## ZrHfS2Se2 (#8)
PBE+D3(BJ) results
harmonic mean of the directional hole effective masses: 0.295 m_0

## ZrF4 (zirconium(IV) fluoride) (#68), external pressure of 6 GPa
LDA results
remark: doubtful
harmonic mean of the directional hole effective masses: 2.427 m_0

## LaScO3 (lanthanum scandium oxide) (#164), lattice fixed to that of LaYO3
PBEsol results
harmonic mean of the directional hole effective masses: 3.417 m_0

## Fe2BiAlO6 (#146), uniaxial [0001] strain of -0.75%
SCAN results
harmonic mean of the directional hole effective masses: 1.332 m_0
highest spin magnetic moment among all atomic sites: 3.967 μB

## ZrHfN2O (#8), +4.5% biaxial (010) strain at constant perpendicular cell length
r2SCAN results
harmonic mean of the directional hole effective masses: 1.093 m_0
strain energy E_s: 75.14 meV per atom
mean in-plane stress σ_∥ (positive = tensile): 20.24 GPa

## InScYN3 (#107), (110) in-plane biaxial strain of +1.5%
PBE results
remark: doubtful
harmonic mean of the directional hole effective masses: 0.378 m_0

## SnC (tin monocarbide) (#186), uniaxial [1-100] strain of +1.5%
PBEsol results
harmonic mean of the directional hole effective masses: 0.205 m_0
strain energy E_s: 2.447 meV per atom
σ_uniaxial (tensile > 0): 3.504 GPa

## Al2YLaO6 (#123)
PBE results
remark: doubtful
harmonic mean of the directional hole effective masses: 0.852 m_0

## MoWS3Se (#8), (100) in-plane biaxial strain of -1.5%
GFN1-xTB (tight binding) results
remark: doubtful: it relaxed to a cell whose proportions differ from the given one's by over 8%
harmonic mean of the directional hole effective masses: 0.928 m_0
strain energy E_s: 5.181 meV per atom
mean in-plane stress σ_∥ (positive = tensile): -3.240 GPa

## Tl2As2SnS6 (#147), uniaxial [0001] strain of +1%
PBE results
harmonic mean of the directional hole effective masses: 1.276 m_0
strain energy E_s: 0.103 meV per atom
σ_uniaxial (tensile > 0): 0.180 GPa

## hexagonal boron nitride, (0001) in-plane biaxial strain of +2%
GFN1-xTB (tight binding) results
remark: doubtful
harmonic mean of the directional hole effective masses: 1.297 m_0

## BiZrBaNaO6 (#129)
PBE results
remark: doubtful
harmonic mean of the directional hole effective masses: 1.453 m_0